The recoil ejection of Cl from the surface of Si(111) with an on-top H monolayer (one per top Si) plus an additional 0.9 HCl per nm² (single trajectory, Cl bonded to 1 surface Si atom and 0.15 Å lower than the highest atom, given 4.902 eV of kinetic energy along the outward normal, 1.15 nm² supercell, T = 0 K) was studied in r2SCAN molecular dynamics, where its restoring force on the chlorine atom at t = 10.28 fs equals 2.59 eV/Å, its restoring force on the chlorine atom at t = 22.81 fs equals 2.23 eV/Å, its restoring force on the chlorine atom at t = 38.21 fs equals 1.69 eV/Å, its restoring force on the chlorine atom at t = 55.81 fs equals 0.94 eV/Å and its restoring force on the chlorine atom at t = 80.01 fs equals 0.35 eV/Å.
The recoil ejection of Cl from the surface of initially bare TiN(100), then modified (N replaced by 3 Cl: 2.8 per nm²) (outermost Cl atom with 2 Cl-Ti bonds to the surface, 6.832 eV recoil along the outward surface normal, 0.71 nm² cell, 0 K, single trajectory) was studied in r2SCAN molecular dynamics (remark: the fragment may still share charge with the slab where its flight was stopped), where its restoring force on the chlorine atom at t = 75.65 fs equals 0.97 eV/Å, its restoring force on the chlorine atom at t = 93.2 fs equals 0.59 eV/Å and its restoring force on the chlorine atom at t = 109.17 fs equals 0.31 eV/Å.
The recoil ejection of Cl from the surface of initially clean Cu(110) with 2.8 Cl atoms added per nm² (outermost Cl atom with 2 Cl-Cu bonds to the surface, 4.061 eV recoil along the outward surface normal, 0.72 nm² cell, 0 K, single trajectory) was studied in r2SCAN molecular dynamics, where its restoring force on the chlorine atom at t = 13 fs equals 2.08 eV/Å, its restoring force on the chlorine atom at t = 24.46 fs equals 1.93 eV/Å, its restoring force on the chlorine atom at t = 41.22 fs equals 1.33 eV/Å, its restoring force on the chlorine atom at t = 62.52 fs equals 0.78 eV/Å, its restoring force on the chlorine atom at t = 84.13 fs equals 0.41 eV/Å and its restoring force on the chlorine atom at t = 115.39 fs equals 0.19 eV/Å.